Simulation summary

A neutral vacancy on the phosphorus sublattice (next to 6 Co and 3 Sc) in ScCoP (P31m) (27-atom cell, from the pure elements) was studied in rMS-RPBEl (remark: doubtful: it includes the strain energy of another functional's geometry), where its E_f equals 2.42 eV.
A neutral fluorine interstitial in Ga6AsSb5 (C2) (36-atom cell, from the pure elements) was studied in r2SCAN, where its E_f equals -2.03 eV.
A neutral As vacancy in KAs4O6Br (P6/mmm) (36-atom cell, from the pure elements) was studied in PET-OMat-S+D3(BJ) (machine-learned potential), where its E_f equals 6.06 eV.
A neutral vacancy on the niobium sublattice (site 2 of 5) in Nb12Al3Sn (Pmmm) (32-atom cell, from the pure elements) was studied in r2SCAN, where its E_f equals 2.12 eV.
Within r2SCAN, a neutral Te vacancy in HgZn2Se2Te (P3m1) (24-atom cell, from the pure elements) is found to have an E_f of 1.67 eV.
Within MS0, a neutral Zn vacancy in Mg3Y3Zn2Al (P31m) (27-atom cell, from the pure elements) (remark: doubtful: it includes the strain energy of another functional's geometry) is found to have an E_f of 1.74 eV.
Within LDA, a neutral hafnium-on-zirconium antisite in ordered Hf0.5Zr0.5SeTe (P-3m1) (48-atom cell, from the pure elements) (remark: doubtful: it includes the strain energy of another functional's geometry) is found to have an E_f of 0.17 eV.
Neutral interstitial lanthanum in LaNiO6At (P312) (27-atom cell, from the pure elements) was studied in PBEsol, where its E_f equals -3.56 eV.